Within Boltzmann equation in r2SCAN, tetragonal CdSSe4Zn4 [I-4] (temperature: 300) is found to have a directionally averaged lattice contribution to the thermal conductivity at room temperature (DFT, r2SCAN) of 7.7 W/m·K, a r2SCAN BTE phonon thermal conductivity κ_ph in the direction of poorest heat conduction at room temperature of 7.37 W/m·K, a ratio of maximum to minimum directional lattice thermal conductivity at room temperature from the Boltzmann transport equation with the r2SCAN functional of 1.07, a mean relative phonon linewidth at room temperature (BTE, r2SCAN) of 1.42 % and a proportion of κ_L due to wave-like phonon tunnelling at room temperature (Boltzmann equation, r2SCAN) of 1.67 %.

monoclinic GaO3Si [C2/c] (temperature: 300) was studied in Boltzmann equation in r2SCAN, where its directionally averaged lattice contribution to the thermal conductivity at room temperature (DFT, r2SCAN) equals 8.8 W/m·K, its r2SCAN BTE phonon thermal conductivity κ_ph in the direction of poorest heat conduction at room temperature equals 5.22 W/m·K, its ratio of maximum to minimum directional lattice thermal conductivity at room temperature from the Boltzmann transport equation with the r2SCAN functional equals 2.74, its mean relative phonon linewidth at room temperature (BTE, r2SCAN) equals 1.50 % and its proportion of κ_L due to wave-like phonon tunnelling at room temperature (Boltzmann equation, r2SCAN) equals 3.00 %.